Formula	System	Functional	Remark	Result
Nb on Hf's site in a stack of monoclinic HfO2(010) between Mo(110) electrodes with 5.6 more O per nm²	10.5 Å from the electrode's outer plane at interface 2, in the monoclinic HfO2, at a site bonded to 7 O, 9.4×10¹³ per cm²	HSE06 hybrid DFT	one site in one model	defect charge q for the Fermi level at that of the electrode 0.00 e; Bader electron transfer from the defect to the electrode 0.00; closest-neighbor bond length of the Nb atom, to O 2.000 Å; Bader charge of the Nb atom 2.56 e
substitutional Al_Hf in an a-HfO2/a-SiO2 stack between TiN(001) electrodes with an O excess of 1.7 nm⁻²	5.8 Å from the electrode's outer plane at interface 1 (with the amorphous HfO2), in the amorphous HfO2, at a site bonded to 7 O, 8.6×10¹³ per cm²	r2SCAN meta-GGA	one site in one model	defect charge q for the Fermi level at that of the electrode -1 e; Bader electron transfer from the defect to the electrode -0.41; Bader charge of the Al atom 2.57 e; closest-neighbor bond length of the Al atom, to O 1.770 Å